First-principles data

Q: What does r2SCAN+rVV10 give for Mn substituting for V in tetragonal scheelite BiVO4 in I41/a (1 in 4)?
A: The substitution energy is 3.79 eV.

Q: What does r²SCAN give for Zn substituting for Al (13-fold site) in IrAl2 in P31m (1 in 36)?
A: The substitution energy is 0.84 eV.

Q: What does PBEsol give for ordered Hf₂.₅Zr₀.₅C₂N in P3m1?
A: The density of states within about 0.4 eV of the Fermi level is 0.180 states/eV per atom.

Q: What does HSE06 give for the (100) surface of BeTl₂SiTe₄ in I4̄2m (8.3 Å thick film)?
A: The calculated band gap is 1.04 eV.

Q: What does r²SCAN give for Al-site Si (SiAl) (site 2 of 3) in ordered Ga₀.₆₂₅Al₀.₃₇₅As₀.₁₂₅Sb₀.₈₇₅ in Pmm2 (1 out of 6)?
A: The lattice constant a is 4.329 Å, the lattice constant b is 8.743 Å, the lattice constant c is 11.98 Å, the mean distance from the doped site to its 4 nearest neighbours is 2.625 Å and the change in volume per atom is 0.302 %.

Task: estimate the r²SCAN result for CdZr3 in Fmmm.
Answer: volume 22.1 Å³ per atom

Task: estimate the HSE06 result for a (100) film of SrScIn (thickness t ≈ 7 Å (ordered-cell indices), Sn substitution at the outermost In sites).
Answer: work function 3.16 eV

Q: What does r²SCAN give for a neutral Ge vacancy (4-fold site) in Y2Pt4Ge3Si in P-4m2 (30-atom cell)?
A: The density of states within about 0.4 eV of the Fermi level is 0.462 states/eV per atom.

Q: What does HSE12s give for the (010) surface of FeBi₂SnO₆ in P2₁/c (6.0 Å thick film)?
A: The magnetic moment is 0.40 μB per atom.

Q: What does optB88-vdW give for a neutral Pd-on-Ir antisite (PdIr) in IrPd₂Zn₅ in I4/mmm (supercell size: 32 atoms)?
A: The density of states within about 0.4 eV of the Fermi level is 0.285 states/eV per atom.

Task: estimate the r2SCAN+SOC result for the (001) surface of SrPt4Ga2 in P42/mnm (4.0 Å film) (remark: doubtful: it includes the strain energy of another functional's geometry).
Answer: surface energy 1.34 J/m²

Q: What does HSE12+SOC give for indium monobismuthide (InBi) in P4/nmm?
A: The calculated band gap is 0.00 eV.

Task: estimate the PET-MAD-S 1.6 (machine-learned potential) result for FrNaLiP in Pmn2₁.
Answer: highest zone-centre vibration of the computed cell 320.3 cm⁻¹ and energy of mixing from FrNa2P and FrLi2P in the Pmmn structure 48.13 meV/atom

Q: What does HISS give for Pd substituting for Ag (7-fold site) in FeAg3F7 in Cm (1 in 9)?
A: The net spin moment of the cell is 11 μB and the largest spin moment on one atom is 4.297 μB.

Q: What does r²SCAN give for a neutral Zr-on-vanadium antisite (Zr_{V}) (next to 8 Si, 2 Ti and 2 V) in ordered Zr₀.₅Ti₁.₅VSi₃ in Pm (supercell size: 24 atoms)?
A: The density of states within about 0.4 eV of the Fermi level is 0.580 states/eV per atom.

Task: estimate the r²SCAN result for Mo4CoGaSe2S6 in R3m.
Answer: formation energy -0.76 eV per atom

Q: What does PBEsol give for the (100) surface of MgAuZn₂ in I4̄m2 (10.1 Å thick film)?
A: The work function is 4.19 eV.

Task: estimate the rev-vdW-DF2 result for Al-site Zn (ZnAl) in GaAlNAs in Pmn2₁ (1 out of 8).
Answer: density of states within about 0.4 eV of the Fermi level 0.063 states/eV per atom

Task: estimate the r2SCAN+SOC result for Ga-site Sn (SnGa) in a sheet of Ni₃GaTe₂ (25% Sn-doped).
Answer: work function 4.37 eV

Q: What does MACE-MPA-0 (machine-learned potential) give for Co₂Pd₂Ni₃ in R3m?
A: The formation energy is 0.08 eV per atom.

Q: What does PBEsol give for Ge-site Pb (PbGe) in Mg₃PtAl₃Ge₂ in P6̄2m (1 out of 6)?
A: The density of states within about 0.4 eV of the Fermi level is 0.218 states/eV per atom.

Q: What does r²SCAN give for the (110) surface of TaNb₂Al in P4/mmm (7.2 Å thick film)?
A: The surface energy is 2.33 J/m².

Task: estimate the PBEsol result for the (100) surface of MgCdZn2O4 in I-4m2 (6.6 Å film).
Answer: calculated smallest direct gap 1.381 eV

Q: What does PBEsol give for Rh₂AsBi in P2₁/c (remark: without LO-TO splitting)?
A: The highest zone-center phonon is 265 cm⁻¹.

Task: estimate the r²SCAN result for a neutral Sn vacancy (VSn) in CuAuSn in F4̄3m (relative to the pure elements, supercell of 24 atoms).
Answer: formation energy 1.64 eV

Task: estimate the r2SCAN+SOC result for the (112̄0) surface of BaTlSb in P6₃mc (9.7 Å thick film).
Answer: ionization energy 3.43 eV

Task: estimate the r2SCAN+rVV10 result for O-site F (FO) (4-fold site) in ScHf₂NbO₈ in C2 (1 out of 16).
Answer: calculated widest gap near the Fermi level 2.909 eV and calculated gap between filled and empty levels 0.381 eV

Task: estimate the SOGGA11 result for Al-site B (BAl) (site 6 of 6) in Al₆PAsSb₄ in P1 (1 out of 24).
Answer: calculated widest gap near the Fermi level 0.208 eV and calculated gap between filled and empty levels 0.208 eV

Task: estimate the LDA result for Cu2Ga2Se3Te in C2.
Answer: calculated gap between filled and empty levels 0.066 eV

Q: What does vdW-DF-C09 give for Ca6Ir6AlGa2 in Immm?
A: The density of states within about 0.4 eV of the Fermi level is 0.489 states/eV per atom.

Q: What does HSE06 give for the (001) surface of Ba4PtP in C2/c (12.7 Å film)?
A: The work function is 2.31 eV.

Task: estimate the BEEF-vdW result for the (100) surface of YZnNiGe2 in I-4m2 (4.0 Å film) (remark: doubtful: it includes the strain energy of another functional's geometry).
Answer: surface energy 1.15 J/m²